Calculated properties

formula; symmetry; case; functional; remark; isotropic hyperfine parameter a for ²⁷Al [MHz]; axial hyperfine coupling constant b of ²⁷Al with A∥ = a + 2b [MHz]
wurtzite AlN; P63mc; Mg on Al's site, charge 0, spin 1/2, about C3v symmetry, nucleus: Al with 4 N at 1.87 to 1.91 Å, 1.91 Å from the atom with the most spin, mean of 3 alike; HSE06; the isotropic part lacks core polarization; -25.8; 1.05
θ-aluminium oxide; C2/m; v_Al-v_O complex, charge +2, spin 3/2, on the Al site with 4 O at a mean 1.77 Å and the O site with 3 Al at a mean 1.83 Å, about Cs symmetry, nucleus: Al with 6 O at 1.85 to 1.93 Å, part of the defect, 3.52 Å from the atom with the most spin; PBEsol on HSE06 geometries; "the ground state is unsure; the isotropic part lacks core polarization"; -13.8; 0.21